underdense amorphous InGaZnO4 of density 5.24 g/cm³, In atom (bonded to 5 O; 3.44 Å from the defect) at an O vacancy (charge 0; the missing O was bonded to 3 In and 1 Zn; nearest metals In at 1.5 Å, In at 2.0 Å, Zn at 2.8 Å, In at 2.8 Å and In at 3.3 Å)
functional: r2SCAN
remark: not checked against measurements; a learned potential made the glass; with the core hole its sign may differ
initial-state In 1s core-level binding energy shift relative to the In average in the defect-free film: -0.04 eV
In 1s binding energy shift without final-state effects, relative to the same atom in the absence of the defect: -0.02 eV